Computed values

pristine Co(0001), C atom (in C2H5Zn; bonded to 2 H, C and Zn) of the adsorbed product of the step ZnEt2 → ZnEt* + Et*, adsorbate coverage of 1.19 per nm² by r2SCAN on r2SCAN+rVV10 geometries (remark: the product may have lower forms) => net Bader charge of the carbon atom in the ground state -0.27 e
bare, unpassivated (100) TiN, C atom (in C4H10O3P; bonded to 3 H and C) of reacted BuPO3H2 (split into C4H10O3P (on Ti) and H (on Ti)), adsorbate coverage of 0.56 per nm² by r2SCAN on r2SCAN+rVV10 geometries (remark: other products may be lower; the hole is probably overscreened in this small cell; a charge-transfer final state, so the main line may lie higher) => Q_Bader of C (final state, incl. core-hole charge) -1.20 e, adsorbate's uptake of Bader electrons in response to core ionisation (overstates the charge transfer) 0.64
pristine Ir(111), C atom (in C5H4; bonded to H and 2 C, and to Ir of the surface; C-C 1.48 to 1.49 Å, C-surface Ir 2.08 Å; one of 2 alike) of the adsorbed product of the step C5H5* → C5H4* + H* (earlier: Cp is adsorbed alone), adsorbate coverage of 0.98 per nm² by r2SCAN on r2SCAN+rVV10 geometries (remark: the product may have lower forms) => net Bader charge of the carbon atom in the ground state -0.10 e, Q_Bader of C (final state, incl. core-hole charge) -1.11 e, adsorbate's uptake of Bader electrons in response to core ionisation (overstates the charge transfer) 0.91, range (max − min) of C 1s shifts over like atoms in the initial-state approximation 0.06 eV
amorphous Al2O3 with 7.2 OH per nm², C atom (in a molecule with no bond to the surface; bonded to H, 2 C and Mo; one of 12 alike) of intact adsorbed Mo(C6H6)2, coverage 0.90 per nm² by r2SCAN on r2SCAN+rVV10 geometries (remark: one small patch, and a learned potential made the glass; the surface is metastable, as it has a lower form) => net Bader charge of the carbon atom in the ground state -0.11 e, Q_Bader of C (final state, incl. core-hole charge) -1.28 e, adsorbate's uptake of Bader electrons in response to core ionisation (overstates the charge transfer) 0.07, range (max − min) of C 1s shifts over like atoms in the initial-state approximation 0.19 eV
clean hexagonal 4H-SiC(11-20), surface C atom (bonded to H and 3 Si; level with the adsorbate-free surface's top heavy atom) beside reacted HBr (split into Br (on Si) and H (on C)), adsorbate coverage of 0.93 per nm² by r2SCAN on r2SCAN+rVV10 geometries (remark: other products may be lower) => net Bader charge of the carbon atom in the ground state -2.16 e, Q_Bader of C (final state, incl. core-hole charge) -2.08 e
Si(100)-(2×1), with one OH and one H on each dimer, and every OH on the same side of the row, C atom (in C4H12NSi; bonded to 3 H and C; one of 2 alike) of the adsorbed product of the step O-H* + SiH2(NEt2)2 → O-SiH2(NEt2)* + HNEt2, coverage 0.85 per nm² by r2SCAN on r2SCAN+rVV10 geometries (remark: the surface is metastable, as it has a lower form; the product may have lower forms) => net Bader charge of the carbon atom in the ground state 0.00 e, Q_Bader of C (final state, incl. core-hole charge) -1.12 e, adsorbate's uptake of Bader electrons in response to core ionisation (overstates the charge transfer) 0.07, range (max − min) of C 1s shifts over like atoms in the initial-state approximation 0.14 eV
pristine Mo(110), C atom (bonded to 3 H and C; one of 4 alike) of intact adsorbed SiH2(NEt2)2, adsorbate coverage of 0.65 per nm² by r2SCAN on r2SCAN+rVV10 geometries (remark: at best metastable, as a reacted form is lower) => net Bader charge of the carbon atom in the ground state 0.03 e, Q_Bader of C (final state, incl. core-hole charge) -1.12 e, adsorbate's uptake of Bader electrons in response to core ionisation (overstates the charge transfer) 0.44, range (max − min) of C 1s shifts over like atoms in the initial-state approximation 0.15 eV
amorphous SiO2 with 4.1 Si-CH3 groups/nm², C atom (in C12H28HfO4; bonded to H, O and 2 C; one of 4 alike) of reacted Hf(OiPr)4 (split into C9H21HfO3 (on O) and C3H7O (on Si)), adsorbate coverage of 0.34 per nm² by r2SCAN on r2SCAN+rVV10 geometries (remark: one small patch, and a learned potential made the glass; other products may be lower) => net Bader charge of the carbon atom in the ground state 0.55 e, Q_Bader of C (final state, incl. core-hole charge) -0.53 e, adsorbate's uptake of Bader electrons in response to core ionisation (overstates the charge transfer) 0.07, range (max − min) of C 1s shifts over like atoms in the initial-state approximation 0.57 eV